{"formula": "the reaction Al(CH2CHCH2)Cl* → AlCl* + CH2CHCH2* on Al-terminated NiAl(100)", "xc": "harmonic transition-state theory on RPBE//rev-vdW-DF2", "remark": "the saddle has no imaginary mode on a rigid slab; the barrier may be too low, as DFT didn't follow the whole path", "log10 of the forward rate constant in s⁻¹ (200 °C)": 7.2, "log10 of the forward rate constant in s⁻¹ (300 °C)": 8.1, "log10 of the forward rate constant in s⁻¹ (400 °C)": 8.7, "log10 of the backward rate constant in s⁻¹ (300 °C, per site at unit coverages)": 0.1}
{"formula": "fragmentation of adsorbed Mo(PF3)4 into Mo(PF3)3 and PF3 adspecies on Si-terminated Mo5Si3(110)", "xc": "harmonic transition-state theory on RPBE//rev-vdW-DF2", "remark": "no saddle was found on the path", "log10 of the forward rate constant in s⁻¹ (200 °C)": -0.3, "log10 of the forward rate constant in s⁻¹ (300 °C)": 1.9, "log10 of the forward rate constant in s⁻¹ (400 °C)": 3.5, "log10 of the backward rate constant in s⁻¹ (300 °C, per site at unit coverages)": -4.1}
{"formula": "reaction AlH2(hfac)* → AlH(hfac)* + H* on Al/Cu-terminated θ-CuAl2(101)", "case": "hfac: hexafluoroacetylacetonate", "xc": "harmonic transition-state theory on optB88-vdW//rev-vdW-DF2", "remark": "the same calculation in rev-vdW-DF2 missed its lab check on barriers; the barrier may be too low, as DFT didn't follow the whole path", "log10 of the forward rate constant in s⁻¹ (200 °C)": 8.2, "log10 of the forward rate constant in s⁻¹ (300 °C)": 9.1, "log10 of the forward rate constant in s⁻¹ (400 °C)": 9.7, "log10 of the backward rate constant in s⁻¹ (300 °C, per site at unit coverages)": 6.1, "log10 of the reaction probability per collision from the gas (300 °C)": 0.0}
{"formula": "reaction Ti(N(CH3)2)2Cl2* → Ti(N(CH3)2)2Cl* + Cl* on Si-terminated C54-TiSi2(111) precovered with 8.8 Cl per nm²", "case": "cell cross-section 1.36 nm^2", "xc": "harmonic transition-state theory on RPBE//rev-vdW-DF2", "remark": "the surface itself rearranges; the layer rearranges into a lower form than its reference; the barrier may be too high, as the path starts above the reactants' lowest state; the saddle has no imaginary mode on a rigid slab; counts from the reactant's rearranged layer; the top may be too high, as its layer is in a higher form than the reactant's; the search may have missed a lower arrangement of the layer; may include a further rebuilding of the surface; may be too fast, as any rise to the separated fragments isn't counted; the reactant is unbound in this method, so this means little", "log10 of the forward rate constant in s⁻¹ (200 °C)": -24.4, "log10 of the forward rate constant in s⁻¹ (300 °C)": -18.3, "log10 of the forward rate constant in s⁻¹ (400 °C)": -14.0}